| Crystal | Space group | System | Method | Remark | Result |
|---|---|---|---|---|---|
| 4H-silicon carbide | - | Be_{Si}–Ga_{Si} pair, 4H polytype, charge 0, spin 1/2, on the hexagonal site of Si and the hexagonal site of Si, about C1 symmetry, nucleus: Be with 3 C at 1.78 to 1.89 Å, part of the defect, 1.89 Å from the atom with the most spin | DD-PBE0 on HSE06 geometries | not fully relaxed; probably depends on the cell's size | isotropic ⁹Be hyperfine coupling a 0.90 MHz; axial ⁹Be hyperfine coupling b (A∥ = a + 2b) -0.83 MHz; quadrupole coupling eQVzz/h of ⁹Be 1.27 MHz; net spin on the atom (in its Voronoi cell) 0.027 electrons |
| amorphous oxide with a metal composition of In:Ga:Zn = 4:1:1 | - | O atom (of a hydroxyl; neighbours In at 2.14 Å (which has 5 O), Zn at 2.21 Å (4 O), In at 2.27 Å (6 O); H at 0.984 Å; 0.98 Å from the defect) at interstitial H (charge -1; as a hydroxyl; nearest metals In at 2.4 Å, Ga at 2.5 Å, In at 2.5 Å, In at 2.6 Å and Zn at 2.7 Å) | LAK ΔSCF on r2SCAN geometries | a learned potential made the glass; it may ionize in a larger cell; metals trap two of the electrons, and in HSE06 such forms are almost never as stable as charge +1; includes a lasting rearrangement of the glass; without the cell's charged background, about 0.2 eV higher per unit of positive charge | core-level O 1s binding-energy shift (relative to its element's mean in the defect-free film) 2.07 eV |
| aqueous [Ba(H2PO4)(H2O)8]⁺ ion | - | capped square antiprismatic, singlet, ligand bound by 1 phosphoryl O, protonated at phosphoryl O ×2; ligand, in any protonation state: phosphate | ωB97M-V/SMD//B3LYP-D4 with no outer waters | - | intrinsic atomic orbital charge on Ba 1.82 e; intrinsic atomic orbital charge on the H2PO4 ligand -0.85 e; mean intrinsic atomic orbital charge per water ligand 0.00 e; intrinsic atomic orbital charge on the most positive H 0.433 e |
| interstitial Cu inside the layer in free-standing monolayer 1T-PtSe2 | - | - | HSE06 | a charge is only barely stable | highest stable charge 1 e; lowest stable charge -1 e |
| monoclinic hafnia | P21/c, #14 | S_{O}–Cu_{i} pair, charge +2, spin 1/2, on the O site with 3 Hf at a mean 2.08 Å, about C1 symmetry, nucleus: Hf with 7 O at 2.04 to 2.20 Å, 3.0 Å from the atom with the most spin | r2SCAN on HSE06 geometries | hardly checked against measurements for such a metal; the isotropic part lacks core polarization | isotropic ¹⁷⁷Hf hyperfine coupling a -3.89 MHz; axial ¹⁷⁷Hf hyperfine coupling b (A∥ = a + 2b) 0.34 MHz |
| bare (010) surface of NiSi (space group Pnma, b < a and b < c) | - | C atom (bonded to H, C and N, and to Ni of the surface) of intact adsorbed pyrrole, surface coverage 0.89 nm⁻² | r2SCAN ΔSCF on r2SCAN+rVV10 geometries | its lab check passed, but had no case like this; the thin slab distorts; the surface is metastable, as it has a lower form | core-level C 1s binding energy (from the Fermi level, calibrated to one measured line) 285.45 eV |
| unpassivated (110) face of rutile-structured SnO2 | - | ordered monolayer of the carboxylic acid C8H8O2 (R-COOH → RCOO* + H*, R = benzyl, H* on a surface anion), surface density 2.33 molecules per nm², 1 in each cell | rev-vdW-DF2 | not checked against measurements; sensitive to the slab's thickness | reaction energy per molecule (from the uncoated surface and the gas, negative if favourable) -2.97 eV; reaction energy per area (from the uncoated surface and the gas, negative if favourable) -6.9 eV/nm² |
| ZrO2:Ga (Pca2₁, 6.25% cation-site substitution, 1.56% of O sites vacant for charge balance) | - | epitaxial constraint: polar phase (001), biaxial strain -1%, orientation of lowest energy for this phase, 1 SQS, Zr30Ga2O63 | HSE06 on r2SCAN+rVV10 geometries | not checked against measurements | highest filled level relative to the polar Pca21 film's (aligned at the anions) 0.00 eV; lowest empty level relative to the polar Pca21 film's (aligned at the anions) 0.00 eV |
| polar orthorhombic (Pca21) ZrO2 with N on 3.12% of the anion sites and compensating vacancies on 1.56% of the O sites | - | biaxially strained (0%) (001) film, Zr32O61N2 cell, single-domain reversal with O anions crossing the cation planes, through the Pbcm structure | LDA | not checked against measurements | switching barrier 151.4 meV per formula unit; energy of the reversed state relative to the start, with the dopants left in place 17.4 meV per formula unit; spontaneous polarization (half the charge switched along c) 66.6 μC/cm² |
| HfN (hafnium mononitride) | Fm-3m, #225 | Ar bound to the Hf vacancy | PBEsol on rescaled r2SCAN geometries | not checked against measurements; the small cell strains the interstitial, raising its energy | log10 of the vacancies per host atom needed to trap half of the Ar (100 °C) -108.5; log10 of the vacancies per host atom needed to trap half of the Ar (400 °C) -60.0; log10 of the vacancies per host atom needed to trap half of the Ar (800 °C) -37.5 |
| bixbyite yttria | - | Ge_{Y}–Ge_{Y} pair, lowest formation energy configuration for each q | DD-r2SCAN | not checked against measurements | relaxation volume (charge 0) -6.2 Å³; slope of the formation energy with tensile biaxial strain in the (001) plane (charge 0, minimum over orientations) 28 meV/%; slope of the formation energy with tensile biaxial strain in the (001) plane (charge 0, maximum over orientations) 81 meV/%; slope of the formation energy with tensile strain under uniaxial stress along [110] (charge 0, minimum over orientations) -4 meV/%; slope of the formation energy with tensile strain under uniaxial stress along [110] (charge 0, maximum over orientations) 63 meV/% |
| polar orthorhombic (Pca21) HfO2 with Mg on 3.12% of the cation sites and Nb on 6.25% of the cation sites | - | stress-free, one quasi-random Hf29Nb2MgO64 cell | LDA | not checked against measurements | mean optical permittivity 5.26 |
| ZrSi2 (zirconium disilicide) | Cmcm, #63 | Ru_{Si}, lowest-energy inequivalent site | r2SCAN | not checked against measurements | solution energy (against bulk Ru and bulk Si) 0.68 eV |
| reaction ScCp2Cl* → ScCp2* + Cl* on Al/Sc-terminated Al3Sc(111) precovered with 2.5 (Cp) per nm² | - | cell cross-section 2.03 nm^2 | rev-vdW-DF2 | this method missed its lab check on clean surfaces' barriers; the surface itself rearranges; any barrier to entering the layer is left out | energy of the transition state relative to the gas-phase reactant -0.16 eV |
| SiH2CH3 adsorbed on Si-terminated tetragonal MoSi2(112) precovered with 16.9 Si per nm² | - | 1.24 nm² cell | rev-vdW-DF2 | the surface itself rearranges; the layer rearranges into a lower form than its reference | shortest bond from adsorbate Si to surface Si 2.36 Å; C-H bond length within the adsorbate 1.10 Å; C-Si bond length within the adsorbate 1.88 Å; Si-H bond length within the adsorbate 1.50 Å |
| non-crystalline LaAlO3 | - | reaction Al-O + NH3 → Al-NH2 + H-O of one molecule with one Al-O bond, at one 1.78 Å bond picked for a low transition state, with the attacked Al bonded to 4 O, and the leaving O to 2 Al and 2 La at angles of 99°, 109° and 136° to the bond, in the product | r2SCAN+rVV10 | a learned potential made the glass; other bonds change too | distance from the attacked Al to the leaving O 3.22 Å; distance from the attacked Al to the molecule's N 1.94 Å; distance from the molecule's N to the transferred H 2.48 Å; distance from the leaving O to the transferred H 0.98 Å |
| adsorbed RhCp on the Rh(100) surface | - | cell cross-section 1.82 nm^2 | r2SCAN+rVV10//rev-vdW-DF2 | not checked against measurements; at best metastable in rev-vdW-DF2; lies above a mixture of thinner and denser layers in rev-vdW-DF2 | mean formation energy per adsorbate (5.0 per nm², against Rh(s), CH4(g) and H2(g)) 5.81 eV |
| non-crystalline In-Ga oxide of metal composition In:Ga = 1:2 | - | In atom (bonded to 6 O; 3.63 Å from the defect) at an O vacancy (charge +2; the missing O was bonded to 2 In and 2 Ga; nearest metals Ga at 2.3 Å, In at 2.4 Å, Ga at 2.4 Å, In at 2.4 Å and Ga at 3.3 Å) | HSE06 on r2SCAN geometries | such values missed their lab check, which had only other elements; a learned potential made the glass | quadrupole coupling C_Q of ¹¹⁵In -341 MHz |
| interstitially incorporated Ti in amorphous HfSiO4 | - | Fermi energy at midgap | HSE06 on r2SCAN geometries | not checked against measurements; a learned potential made the glass | most stable charge state 3 e |
| non-crystalline Ga-Zn oxide of metal composition Ga:Zn = 1:1 | - | O atom (bonded to 2 Ga and 2 Zn; 3.92 Å from the defect) at interstitial H (charge -1; as a hydroxyl; nearest metals Zn at 2.4 Å, Zn at 2.4 Å, Zn at 2.6 Å, Zn at 2.7 Å and Zn at 3.2 Å) | r2SCAN | not checked against measurements; a learned potential made the glass; metals trap two of the electrons; includes a lasting rearrangement of the glass; without the cell's charged background, about 0.2 eV higher per unit of positive charge; with the core hole its sign may differ | initial-state O 1s binding-energy shift (relative to its element's mean in the defect-free film) 0.94 eV; initial-state O 1s binding-energy shift (relative to the same atom without the defect) 0.42 eV |
| GaAs (gallium(III) arsenide) | - | B_{As}, defect with full tetrahedral symmetry, q = -2 | HSE06 at r2SCAN's lattice | - | mean distance from B to 4 Ga neighbours (for the defect's B, 64-site cell, one k-point) 2.087 Å |
| Zr-O bond breaking by H2O in the water-solvated Zr(OH)3-OZr(OH)3 cluster model of ZrO2 | - | 1 M etchant, no further explicit water, hydrolysis | B3LYP-D4/C-PCM | this method missed its lab check; the metal has fewer neighbors than in many solids, so may react far more easily than its film; the metal may hold too few waters; ωB97M-V's barriers on metals are below measured ones; forms with a further bridge, which can be much lower, were left out | Gibbs energy rise at 25 °C (between the two points that set ωB97M-V's barrier) 53.2 kJ/mol |
| amorphous oxide with a metal composition of In:Ga:Zn = 2:3:1 | - | O atom (bonded to 2 In, 1 Ga and 1 Zn at 1.89 to 2.24 Å), quenched, defect-free, sample ID 4 | HSE06 on r2SCAN geometries | such values missed their lab check; a learned potential made the glass | quadrupole coupling C_Q of ¹⁷O 3.10 MHz |
| amorphous oxide with a metal composition of In:Ga:Zn = 1:2:1 | - | O atom (bonded to 1 In and 2 Ga; 3.24 Å from the defect) at an O vacancy (charge 0; the missing O was bonded to 1 In, 1 Ga and 1 Zn; nearest metals Ga at 1.6 Å, Zn at 1.8 Å, In at 2.5 Å, Zn at 3.2 Å and Ga at 3.3 Å) | r2SCAN | such values missed their lab check; a learned potential made the glass | quadrupole coupling C_Q of ¹⁷O 6.14 MHz; field-gradient asymmetry η 0.26 |